Crystal & System & Functional & Remark & Result \\
\hline
β-Si3N4(0001) bearing 6.0 NH2 groups and 6.0 NH groups per nm² & reaction N-H* + Si(nPr)Cl3 → N-Si(nPr)Cl2* + HCl (first ligand exchange), 1.50 nm² cell & ωB97M-V//r²SCAN+rVV10 & r2SCAN+rVV10 missed its lab check on barriers; other bonds change too & reverse barrier (from the adsorbed products) 1.13 eV; overall barrier (largest rise from any state to a later one, desorption included) 0.92 eV \\
clean Ge(001)-2×1 & reaction GaCl3(g) → GaCl2* + Cl* (dissociative adsorption; the two halves go to opposite ends of two neighbouring dimers) at whichever two nearby dimer atoms give the lowest path (bare Ge and bare Ge), 2.56 nm² cell & rev-vdW-DF2//r²SCAN+rVV10 & r2SCAN+rVV10 missed its lab check on barriers; a higher saddle may lie on the way; a lower path may exist; other bonds change too & reverse barrier 0.52 eV \\
•C≡Si3 defect near the interface of SiO2 on polar-face 4H-SiC in model 3 & 0.8 Å into the 4H-SiC from interface 2, the C face, (000-1), of 4H-SiC against SiO2, total charge +1, reaction: C-H → bare C + H in a nearby bond & HSE06 & one path at one site in one model; the bonds that change differ from those named; this method missed its lab check & reverse barrier 0.84 eV \\
silicon (100) surface in the 2×1 reconstruction with one fluorine atom at each end of every dimer & etch step (*Si)SiF3 + HCl(g) → *SiH + SiClF3(g) (HCl breaking the last Si-Si back bond; once the site has reacted with 2 F2), 1.18 nm² cell & RPBE//r²SCAN+rVV10 & r2SCAN+rVV10 missed its lab check on barriers; may include the relief of strain in an etched pit & reverse barrier (from the adsorbed products) 3.53 eV \\
Si0.5Ge0.5(100) (2×1) reconstruction with one Cl on each atom of the dimers & etch step (*Si)SiCl3 + Cl(g) → *Si• + SiCl4(g) (Cl• breaking the last Si-Si back bond; once the site has reacted with 2 Cl2), 1.22 nm² cell & RPBE//r²SCAN+rVV10 & r2SCAN+rVV10 missed its lab check on barriers; includes the strain of a crowded layer; one random arrangement of the alloy; other bonds change too; semilocal DFT tends to lower or remove radicals' barriers & reverse barrier (from the adsorbed products) 5.86 eV \\
SiO2 on (001)-oriented Si (structure model 2) & Si dangling bond (backed by three Si, a centre of the Pb family) near the interface, 1.2 Å into the Si from interface 2, total charge 0, reaction: Si-H + H′2 → Si-H′ + HH′ & r²SCAN & one path at one site in one model; the same calculation in HSE06 missed its lab check & reverse barrier 2.50 eV \\
an O vacancy near the interface of amorphous HfO2 on amorphous InGaZnO4 & 6.7 Å into the amorphous InGaZnO4 from interface 2, total charge +2, reaction: H in the O vacancy + H on a nearby anion → the vacancy + H2 & HSE06 & one path at one site in one model; not checked against measurements & reverse barrier 0.02 eV \\
an O vacancy near the interface of amorphous HfO2 on amorphous In3GaZn2O8 & 0.5 Å into the amorphous In3GaZn2O8 from interface 1, total charge +1, reaction: H in the O vacancy → the vacancy + H on a nearby anion & HSE06 & one path at one site in one model; the products have a lower arrangement; not checked against measurements & reverse barrier 1.32 eV; reaction energy (final less initial state) 0.09 eV \\
hydroxylated (101) face of α-cristobalite (SiO2) bearing 4.9 Q³ silanols per nm² & etch step (*O)3Si(SH) + HCl(g) → (*O)3SiCl + H2S(g) (HCl replacing SH), 1.63 nm² cell & HSE06-D3(BJ)//r²SCAN+rVV10 with a ωB97M-V cluster correction & r2SCAN+rVV10 missed its lab check on barriers; a higher saddle may lie on the way; a lower path may exist; the saddle covers only a later part of the step; the saddle covers only part of the step & reverse barrier (from the adsorbed products) 1.65 eV \\
α-AlF3(01-12) with one extra AlF3 formula unit & ligand transfer F* + BCl3 → Cl* + BFCl2, which hands Cl to the added Al atom (originally bonded to 5 F; already with 2 Cl in place of as many F), 1.92 nm² cell & RPBE//r²SCAN+rVV10 & r2SCAN+rVV10 missed its lab check on barriers; a higher saddle may lie on the way; other bonds change too; the barrier may be largely the molecule's release from another site & reverse barrier (from the adsorbed products) 0.50 eV \\
anatase TiO2(001) with a terminal hydroxyl coverage of 4.7 OH/nm² & reaction O-H* + AlMe3 → O-AlMe2* + CH4 (first ligand exchange), 1.28 nm² cell & r²SCAN+rVV10 & this method missed its lab check on barriers; other bonds change too & reverse barrier (from the adsorbed products) 1.29 eV \\
O vacancy near the a-Al2O3/c-In2O3(001) (bixbyite) interface & 4.7 Å into the bixbyite In2O3 from interface 1, total charge 0, reaction: the O vacancy + H2 → 2 H on its cations & r²SCAN & one path at one site in one model; an end point may not be fully relaxed; not checked against measurements & reverse barrier 1.34 eV \\
AlN(0001) with 0.75 ML NH2 and 0.25 ML NH3 on the top-layer Al sites & etch step *Al + *NH2 + HI(g) → *Al-I + NH3(g) (HI turning NH2 into NH3), 1.00 nm² cell & r²SCAN+rVV10 & not checked against measurements; a higher saddle may lie on the way; the polar slab has an unscreened field; the saddle covers only a later part of the step; the saddle covers only part of the step; the saddle may be that of another motion & reverse barrier (from the adsorbed products) 0.25 eV \\
regular network O atom close to the interface of amorphous HfO2 on amorphous In2O3 & 6.5 Å into the amorphous In2O3 from interface 1, total charge +1, reaction: O-H → H on another O, sought towards the channel's middle & r²SCAN & one path at one site in one model; may include a change elsewhere in the stack; the products have a lower arrangement; not checked against measurements & reverse barrier 0.31 eV \\
near-interface N dangling bond with three Ga back bonds for Si3N4 on polar-oriented Al0.25Ga0.75N & 0.9 Å into the Al0.25Ga0.75N from interface 2, the N face, (000-1), of Al0.25Ga0.75N against Si3N4, total charge 0, reaction: N• + H2 → N-H + H & r²SCAN & one path at one site in one model; the released atom ends up bonded, not free; not checked against measurements & reverse barrier 1.07 eV \\
clean GaAs(001)-c(4×4)β & reaction PH3(g) → PH2* + H* (dissociative adsorption) at the two atoms of one dimer (bare As and bare As), the dimer is the middle one of its block, 1.28 nm² cell & rev-vdW-DF2//r²SCAN+rVV10 & r2SCAN+rVV10 missed its lab check on barriers; other bonds change too & reverse barrier 0.54 eV \\
Si DB backed by three Si atoms near the Si(001)/Al2O3 interface & 0.5 Å into the Si from interface 2, the lower (001) face of Si against Al2O3, total charge 0, reaction: Si• + HF → Si-F + H & LC-ωPBE & one path at one site in one model; the released atom ends up bonded, not free; an end point may not be fully relaxed; more than one step, with one saddle converged; the path dips below its end; the products have a lower arrangement; not checked against measurements & reverse barrier 0.91 eV \\
oxygen vacancy (V_O) close to the interface between amorphous SiO2 and amorphous InGaZnO4 (model 2) & 2.1 Å into the amorphous InGaZnO4 from interface 2, total charge 0, reaction: the O vacancy + H2 → 2 H on its cations & HSE06 & one path at one site in one model; the H2 is bound to the site; not checked against measurements & reverse barrier 1.25 eV \\
hydroxylated (0001) surface of α-Al2O3 with a bridging OH density of 15.3 nm⁻² & reaction O-H* + BCl3 → O-BCl2* + HCl (first ligand exchange), 1.37 nm² cell & ωB97M-V//r²SCAN+rVV10 & r2SCAN+rVV10 missed its lab check on barriers; other bonds change too & reverse barrier (from the adsorbed products) 0.22 eV; overall barrier (largest rise from any state to a later one, desorption included) 0.75 eV \\
a-Si2N2O slab carrying 1.7 NH2, 3.4 OH and 3.4 NH per nm² of surface & etch step (*NH)2(*O)Si(OH) + HF(g) → (*NH)2SiF(OH) + *OH (HF breaking the Si-O back bond, with a neighbouring group of the surface as the proton's relay), at the Si that starts bonded to O at 1.62, O at 1.66, N at 1.70 and N at 1.73 Å, whose 1.66 Å bond breaks, 1.18 nm² cell & r²SCAN+rVV10 & this method missed its lab check on barriers; a higher saddle may lie on the way; its edge-sharing tetrahedra may be unusually reactive; one patch of a glass that a learned potential made; one site of one small amorphous model; the saddle covers only a later part of the step; the saddle covers only part of the step; the surface is metastable, as it has a lower form & reverse barrier 2.25 eV \\
SiO2/Si0.75Ge0.25(001) strained to Si & Si dangling bond (backed by two Si and one Ge, a centre of the Pb family) near the interface, 0.9 Å into the Si0.75Ge0.25 from interface 1, total charge +1, reaction: Si-H → bare Si + H in a nearby bond & HSE06 & one path at one site in one model; more than one step, with one saddle converged; the products have a lower arrangement; this method missed its lab check & reverse barrier 0.68 eV \\
GaN(10-10) clean surface & reaction NH3(g) → NH2* + H* (dissociative adsorption; NH2 goes to the Al atom and H to the N atom) at two bonded surface atoms (bare Al and bare N), 1.32 nm² cell & r²SCAN+rVV10 & this method missed its lab check on barriers; a state may be no true minimum & reverse barrier 1.12 eV \\